DFT results

LaY₂Sb₃ (P3̄m1); r²SCAN+rVV10; field gradient Vzz (La) 0.50 ×10²¹ V/m²; field gradient's asymmetry (La) 0.00; quadrupole coupling size (La) 2.49 MHz; highest NQR line (La) 0.533 MHz; field gradient Vzz (Y) -0.08 ×10²¹ V/m²; field gradient's asymmetry (Y) 0.00
Rb₂KScBr₆ (C2/m); r²SCAN+rVV10 shifted to the HSE06 gap; refractive index at long wavelengths 1.72; electronic permittivity 2.97; refractive index at 589 nm 1.76; birefringence at long wavelengths 0.009; birefringence at 589 nm 0.009; Abbe number 27
CuP₂Se₆ (C2/c); r²SCAN+rVV10; resistivity times mean free path along worst axis 112 ×10⁻¹⁶ Ω m²
CaPdN (P4₂/mmc); r²SCAN; nearest neighbours (Pd–N) 1.91 Å; nearest neighbours (Ca–N) 2.57 Å